YBa<sub>2</sub>S<sub>3</sub> (C2/m, #12) by r2SCAN+rVV10 => electrons per atom (filled shells, Ba 5p) 6.0, band centre from the Fermi level (filled shells, Ba 5p) -14.27 eV, electrons per atom (filled shells, Y 4d) 1.9, electrons per atom (filled shells, S 3p) 5.2, band centre from the Fermi level (filled shells, S 3p) -4.29 eV
Al<sub>6</sub>Cu<sub>5</sub>Ni (Cmmm, #65) by r2SCAN => electrons per atom (filled shells, Ni 3d) 9.0, band centre from the Fermi level (filled shells, Ni 3d) -2.82 eV, electrons per atom (filled shells, Cu 3d) 9.7, band centre from the Fermi level (filled shells, Cu 3d) -4.67 eV, electrons per atom (filled shells, Al 3p) 2.5, band centre from the Fermi level (filled shells, Al 3p) -4.96 eV
Y<sub>6</sub>Si<sub>2</sub>SbTe<sub>3</sub> (C2/m, #12) by r2SCAN+rVV10 => electrons per atom (filled shells, Y 4d) 2.0, band centre from the Fermi level (filled shells, Y 4d) -2.87 eV, electrons per atom (filled shells, Si 3p) 3.3, band centre from the Fermi level (filled shells, Si 3p) -1.75 eV, electrons per atom (filled shells, Sb 5s) 1.5, band centre from the Fermi level (filled shells, Sb 5s) -9.71 eV
C<sub>10</sub>H<sub>8</sub>BrN<sub>3</sub>O<sub>2</sub> (P-1, #2) by r2SCAN+rVV10 => electrons per atom (filled shells, N 2p) 2.9, band centre from the valence band top (filled shells, N 2p) -5.56 eV, electrons per atom (filled shells, Br 4p) 4.9, band centre from the valence band top (filled shells, Br 4p) -2.56 eV
iron(III) fluoride (FeF<sub>3</sub>) (P6/mmm, #191) by r2SCAN+U => electrons per atom (filled shells, Fe 3d) 5.5, band centre from the valence band top (filled shells, Fe 3d) -5.00 eV, electrons per atom (filled shells, F 2p) 5.7, band centre from the valence band top (filled shells, F 2p) -2.18 eV
Zn<sub>6</sub>Au<sub>6</sub>La (Immm, #71) by r2SCAN => electrons per atom (filled shells, La 5d) 2.7, band centre from the Fermi level (filled shells, La 5d) -3.16 eV, electrons per atom (filled shells, La 4f) 0.2, band centre from the Fermi level (filled shells, La 4f) -2.63 eV, electrons per atom (filled shells, Au 5d) 9.7, band centre from the Fermi level (filled shells, Au 5d) -4.84 eV
Ru<sub>2</sub>MgAs<sub>2</sub> (I4/mmm, #139) by r2SCAN => electrons per atom (filled shells, Ru 4d) 7.6, band centre from the Fermi level (filled shells, Ru 4d) -2.76 eV, electrons per atom (filled shells, As 4s) 1.6, band centre from the Fermi level (filled shells, As 4s) -12.35 eV, electrons per atom (filled shells, As 4p) 3.5, band centre from the Fermi level (filled shells, As 4p) -5.09 eV
GaRa<sub>2</sub>HP<sub>4</sub>O<sub>14</sub> (P-1, #2) by r2SCAN => electrons per atom (filled shells, Ga 4s) 0.5, band centre from the valence band top (filled shells, Ga 4s) -7.30 eV, electrons per atom (filled shells, Ga 4p) 0.8, band centre from the valence band top (filled shells, Ga 4p) -5.25 eV, electrons per atom (filled shells, H 1s) 0.4, band centre from the valence band top (filled shells, H 1s) -8.05 eV
CuTi<sub>2</sub>O<sub>10</sub>P<sub>2</sub> (P2<sub>1</sub>/c, #14) by r2SCAN+U => electrons per atom (filled shells, O 2p) 5.0, band centre from the valence band top (filled shells, O 2p) -2.93 eV
C<sub>7</sub>H<sub>8</sub>Br<sub>3</sub>N (P2<sub>1</sub>/c, #14) by r2SCAN+rVV10 => electrons per atom (filled shells, Br 4p) 5.3, band centre from the valence band top (filled shells, Br 4p) -1.23 eV
Sr2TiSnO6 (Fm-3m) by r2SCAN => electrons per atom (filled shells, Ti 3d) 2.0, band centre from the valence band top (filled shells, Ti 3d) -3.25 eV, electrons per atom (filled shells, Sn 5s) 0.6, band centre from the valence band top (filled shells, Sn 5s) -6.64 eV, electrons per atom (filled shells, Sn 5p) 0.9, band centre from the valence band top (filled shells, Sn 5p) -4.09 eV
CuPtPdSc (I-4m2, #119) by r2SCAN => electrons per atom (filled shells, Sc 3d) 1.8, band centre from the Fermi level (filled shells, Sc 3d) -2.92 eV, electrons per atom (filled shells, Pd 4d) 9.3, band centre from the Fermi level (filled shells, Pd 4d) -3.24 eV, electrons per atom (filled shells, Pt 5d) 9.1, band centre from the Fermi level (filled shells, Pt 5d) -3.37 eV
RuHf<sub>10</sub>Sb<sub>5</sub> (I422, #97) by r2SCAN => electrons per atom (filled shells, Sb 5p) 3.5, band centre from the Fermi level (filled shells, Sb 5p) -4.13 eV
Rb3Hg2Cl2F5 (I4/mmm) by r2SCAN => electrons per atom (filled shells, Rb 4p) 6.0, band centre from the valence band top (filled shells, Rb 4p) -8.94 eV, electrons per atom (filled shells, Hg 5d) 9.9, band centre from the valence band top (filled shells, Hg 5d) -4.62 eV, electrons per atom (filled shells, Cl 3p) 5.7, band centre from the valence band top (filled shells, Cl 3p) -1.69 eV
EuYPd2 (Amm2) by r2SCAN => electrons per atom (filled shells, Pd 4d) 9.3, band centre from the Fermi level (filled shells, Pd 4d) -3.24 eV
Y<sub>3</sub>Ca<sub>2</sub>S<sub>6</sub> (C2/m, #12) by r2SCAN => electrons per atom (filled shells, Y 4d) 1.9, electrons per atom (filled shells, S 3p) 5.0, band centre from the Fermi level (filled shells, S 3p) -4.53 eV